rhombohedral FeLaO3, ε_biax = -2.4% in the (0001) plane | r2SCAN+rVV10 | DOS near EF (about ±0.2 eV) 0.283 states/eV per atom | spin polarization ratio near the Fermi energy -27.60 % | highest spin magnetic moment among all atomic sites 3.789 Bohr magnetons | strain-induced change in total energy 11.87 meV per atom | average in-plane stress (tensile positive) -7.038 GPa [experiment: unstrained FeLaO3 (Pnma): ordered moment = 4.6 μB (for Fe)]
Pd2Nb (space group Immm), ε_biax = -3% in the (100) plane | optB88-vdW | DOS near EF (about ±0.2 eV) 0.609 states/eV per atom | average vF 4.934 10⁵ m/s
CuCdLa2 (space group P4/mmm), cell parameters taken from La2AgCu | HSE06 | DOS near EF (about ±0.2 eV) 0.803 states/eV per atom | average vF 3.982 10⁵ m/s
Pd2MgBa (space group R-3m) | SOGGA | DOS near EF (about ±0.2 eV) 0.422 states/eV per atom | average vF 5.266 10⁵ m/s